{"formula": "the gas-phase abstraction Ni(acac)2 + OH → Ni(CH3C(O)CHC(CH2)O)(acac) + H2O", "case": "acac: acetylacetonate", "xc": "PW6B95-D3(BJ)//ωB97X-D3(BJ)", "remark": "the same calculation in ωB97M-V missed its lab check on activation energies; a ground state's spin is unsure", "ΔH‡ for the quartet channel at T = 298 K referenced to the isolated reactants [kJ mol⁻¹]": -1.1}
{"formula": "gas-phase reaction TaF4(NMe2) → TaHF4 + MeN=CH2", "xc": "r²SCAN-D4//PBE0-D3(BJ)", "remark": "not checked against measurements; the saddle lies below the separated products", "H_TS − H_reactants at 298 K, single step [kJ mol⁻¹]": 182.8}
{"formula": "gas-phase reaction Ru(thd)2(CO)2 + NH3 → Ru(NH2)(thd)(CO)2 + Hthd", "case": "thd: 2,2,6,6-tetramethyl-3,5-heptanedionato", "xc": "ωB97M(2)//PBE0-D3(BJ)", "remark": "not checked against measurements; the saddle lies below the separated products; the barrier from the reactants' complex may be much higher", "H_TS − ΣH(separated reactants) at 298 K, one step [kJ mol⁻¹]": 140.5}
{"formula": "gas-phase reaction Sn(NMe2)4 + NH3 → Sn(NH2)(NMe2)3 + HNMe2", "xc": "ωB97M-V//PBE0-D3(BJ)", "remark": "not checked against measurements; the barrier from the reactants' complex may be much higher", "H_TS − ΣH(separated reactants) at 298 K, one step [kJ mol⁻¹]": 36.4, "one-step free-energy barrier at T = 298 K and p = 1 bar, measured from the isolated reactants [kJ mol⁻¹]": 81, "one-step free-energy barrier at T = 500 K and p = 1 bar, measured from the isolated reactants [kJ mol⁻¹]": 111, "one-step free-energy barrier at T = 700 K and p = 1 bar, measured from the isolated reactants [kJ mol⁻¹]": 139}
{"formula": "gas-phase reaction Sn(NEt2)2 → Sn(NHEt)(NEt2) + C2H4", "xc": "CCSD(T)//PBE0-D3(BJ)", "remark": "not checked against measurements", "H_TS − H_reactants at 298 K, single step [kJ mol⁻¹]": 251.3}
{"formula": "gas-phase addition pathway from MoO2F2 + H2O to MoO(OH)2F2", "xc": "PW6B95-D3(BJ)//ωB97X-D3(BJ)", "remark": "not checked against measurements", "enthalpy of activation at 298 K (singlet pathway, from separated reactants) [kJ mol⁻¹]": 58.9}
{"formula": "the gas-phase reaction SiMe3Cl + H2O → SiMe3(OH) + HCl", "xc": "r²SCAN-D4//PBE0-D3(BJ)", "remark": "not checked against measurements; the barrier from the reactants' complex may be much higher", "H_TS − ΣH(separated reactants) at 298 K, one step [kJ mol⁻¹]": 96.9}
{"formula": "the gas-phase reaction SiHMe3 + HF → SiHMe2F + CH4", "xc": "r²SCAN-D4//PBE0-D3(BJ)", "remark": "not checked against measurements; the barrier from the reactants' complex may be much higher", "H_TS − ΣH(separated reactants) at 298 K, one step [kJ mol⁻¹]": 128.8}
{"formula": "gas-phase reaction Al(CH3CH(CH3)O)(N(CH3)2)2 → AlH(CH3CH(CH3)O)(N(CH3)2) + CH3NCH2", "xc": "ωB97M-V//PBE0-D3(BJ) in PySCF", "remark": "this method missed its lab check on main-group barriers", "transition-state enthalpy relative to reactants at 298 K, one step [kJ mol⁻¹]": 178.4}
{"formula": "gas-phase reaction SiMe2(NMe2)2 + NH3 → SiMe(NH2)(NMe2)2 + CH4", "xc": "ωB97M(2)//PBE0-D3(BJ)", "remark": "not checked against measurements; the barrier from the reactants' complex may be much higher", "H_TS − ΣH(separated reactants) at 298 K, one step [kJ mol⁻¹]": 221.2}
{"formula": "gas-phase reaction SiMe3(NHiPr) → SiHMe3 + HN=CMe2", "xc": "CCSD(T)//PBE0-D3(BJ)", "remark": "not checked against measurements", "H_TS − H_reactants at 298 K, single step [kJ mol⁻¹]": 317.4}
{"formula": "the gas-phase reaction SiF3(OEt) → SiHF3 + MeCHO", "xc": "CCSD(T)//PBE0-D3(BJ)", "remark": "not checked against measurements", "H_TS − H_reactants at 298 K, single step [kJ mol⁻¹]": 318.1}
{"formula": "gas-phase ligand exchange Ir(MeCp)(cod) + Al(CH3)3 → Ir(CH3)(cod) + Al(MeCp)(CH3)2", "case": "cod: 1,5-cyclooctadiene", "xc": "PW6B95-D3(BJ)//ωB97X-D3(BJ)", "remark": "not checked against measurements; the saddle lies below the separated products; part of the path wasn't followed, so the barrier may be higher", "enthalpy of activation at 298 K (singlet pathway, from separated reactants) [kJ mol⁻¹]": 32.7}
{"formula": "the gas-phase reaction WHF5 → WF4 + HF", "xc": "ωB97M(2)//PBE0-D3(BJ)", "remark": "not checked against measurements", "H_TS − H_reactants at 298 K, single step [kJ mol⁻¹]": 139.9}
{"formula": "gas-phase reaction Hf(CH3)2Cp2 + Si(OH)(OSiH3)3 → Hf(OSi(OSiH3)3)(CH3)Cp2 + CH4", "case": "second reactant: a molecular model of a lone silanol; surface modeled: silica", "xc": "ωB97M-V//ωB97X-D3(BJ)", "remark": "not checked against measurements", "enthalpy of activation at 298 K (singlet pathway, from separated reactants) [kJ mol⁻¹]": 0.9}
{"formula": "gas-phase reaction VCp2 + H2O → VCp(OH) + CpH", "xc": "CCSD(T)//PBE0-D3(BJ)", "remark": "not checked against measurements; the saddle lies below the separated products; the barrier from the reactants' complex may be much higher", "H_TS − ΣH(separated reactants) at 298 K, one step [kJ mol⁻¹]": 118.2}